Q: What does r2SCAN give for Heusler YCu2In [Fm-3m] (remark: metallic, and in good metals electrons carry most of the heat)?
A: The κel at room temperature from the Wiedemann–Franz relation is 43 W/(m·K), the B/G is 2.24, the longitudinal sound velocity is 4.43 km/s, the shear-wave speed cs is 2.35 km/s, the Debye velocity is 2.62 km/s, the characteristic Debye temperature Θ is 298 K and the minimum lattice thermal conductivity is 0.74 W/(m·K).